When a (11-20)-oriented surface of C2 S2 Y1 Zr3 in P3m1, trigonal (8.6 Å film) is calculated with N12, the density of states within about 0.2 eV of the Fermi level is 0.442 states/eV per atom.
We ran r2SCAN+D3(BJ)-ATM on the (010) surface of Ti5Nb in Amm2 (8.2 Å film) and found that its density of states within about 0.2 eV of the Fermi level is 1.349 states/eV per atom.
We ran MS2 on Au1 Ba1 Ga2 Mg1 in Imm2, orthorhombic and found that its density of states within about 0.2 eV of the Fermi level is 0.486 states/eV per atom.
When a (110)-oriented surface of Mo3 Ti1 in Fm-3m, cubic (8.8 Å film) is calculated with DFT (r2SCAN), the density of states within about 0.2 eV of the Fermi level is 0.929 states/eV per atom.
When a (010)-oriented surface of Ag2 Ca3 Ge4 in C2/m, monoclinic (6.5 Å film) is calculated with DFT (PBEsol), the density of states within about 0.2 eV of the Fermi level is 0.484 states/eV per atom.
When a (100)-oriented surface of Ca1 Cu2 Mg5 in Immm, orthorhombic (10.2 Å film) is calculated with HSE12s (remark: doubtful), the density of states within about 0.2 eV of the Fermi level is 0.544 states/eV per atom.
We ran DFT (r2SCAN) on a (110)-oriented surface of C1 Hf2 N2 Nb1 in I4mm, tetragonal (6.7 Å film) and found that its density of states within about 0.2 eV of the Fermi level is 0.273 states/eV per atom.
We ran DFT (r2SCAN) on a (110)-oriented surface of Al2 Co1 Ni2 Pt1 in P4mm, tetragonal (6.0 Å film) and found that its density of states within about 0.2 eV of the Fermi level is 0.636 states/eV per atom, its spin polarisation near the Fermi level is -20.37 % and its largest spin moment on one atom is 1.946 μB.
When a (11-20)-oriented surface of B1 Ir1 in P-6m2, hexagonal (10.6 Å film) is calculated with hybrid DFT (HSE06), the density of states within about 0.2 eV of the Fermi level is 0.323 states/eV per atom.
We ran r2SCAN+SOC on NbAuAl in I4mm and found that its density of states within about 0.2 eV of the Fermi level is 0.545 states/eV per atom and its mean Fermi velocity is 3.872 10⁵ m/s.
When Cu1 Ir8 in I4/mmm, tetragonal is calculated with LDA (VWN), the density of states within about 0.2 eV of the Fermi level is 1.133 states/eV per atom.
When a (001)-oriented surface of Au1 Co8 in I4/mmm, tetragonal (7.1 Å film) is calculated with DFT (r2SCAN), the density of states within about 0.2 eV of the Fermi level is 0.839 states/eV per atom, the spin polarisation near the Fermi level is -67.47 % and the largest spin moment on one atom is 2.050 μB.
When the (100) surface of Co7Pt3 in C2/m (12.8 Å film) is calculated with DFT (PBEsol), the density of states within about 0.2 eV of the Fermi level is 1.172 states/eV per atom, the spin polarisation near the Fermi level is -67.54 % and the largest spin moment on one atom is 1.994 μB.
When a (101)-oriented surface of S1 Si1 Y2 in I41/amd, tetragonal (10.1 Å film) is calculated with DFT (LDA), the density of states within about 0.2 eV of the Fermi level is 0.330 states/eV per atom.
We ran DFT (LDA) on a (010)-oriented surface of N1 Ta1 V2 in C2/m, monoclinic (8.7 Å film) and found that its density of states within about 0.2 eV of the Fermi level is 0.855 states/eV per atom.
When a (10-10)-oriented surface of S3 Sr2 Y1 in P-3m1, trigonal (10.5 Å film) is calculated with DFT (r2SCAN), the density of states within about 0.2 eV of the Fermi level is 0.392 states/eV per atom.
We ran DFT (PBEsol) on a (100)-oriented surface of Co2 Dy1 Si2 in I4/mmm, tetragonal (3.8 Å film) and found that its density of states within about 0.2 eV of the Fermi level is 2.137 states/eV per atom, its spin polarisation near the Fermi level is -59.47 % and its largest spin moment on one atom is 4.615 μB.
We ran MS-PBEl on a (11-20) film of Ca2Mg2Cu (about 8 Å thick (on the ordered crystal's own axes), with Ba for the outermost Ca) (remark: doubtful) and found that its density of states within about 0.2 eV of the Fermi level is 0.790 states/eV per atom.
We ran DFT (r2SCAN) on a (101)-oriented surface of Cr1 N1 Nb1 in P4/nmm, tetragonal (8.3 Å film) and found that its density of states within about 0.2 eV of the Fermi level is 0.626 states/eV per atom.
When C3 Nb2 V1 W1 in R3m, rhombohedral is calculated with optB88-vdW, the density of states within about 0.2 eV of the Fermi level is 0.356 states/eV per atom.
We ran r2SCAN+D3(BJ)-ATM on a freestanding sheet of Pd1 Se3 Sn1 in P21/m, monoclinic (1 layer) (remark: doubtful: the k-mesh, or the interpolation on it, may be too coarse) and found that its density of states within about 0.2 eV of the Fermi level is 0.357 states/eV per atom.
We ran TM on a (100)-oriented surface of As1 S1 Th1 in P4/nmm, tetragonal (9.9 Å film) and found that its density of states within about 0.2 eV of the Fermi level is 0.461 states/eV per atom.
When a (10-11)-oriented surface of Mo1 Ta4 in R-3m, rhombohedral (11.5 Å film) is calculated with r2SCAN+rVV10, the density of states within about 0.2 eV of the Fermi level is 0.973 states/eV per atom.
When a (100) film of Sc4SiPS2 (about 10 Å thick, with In for the outermost Sc) is calculated with DFT (r2SCAN) (remark: doubtful), the density of states within about 0.2 eV of the Fermi level is 0.190 states/eV per atom.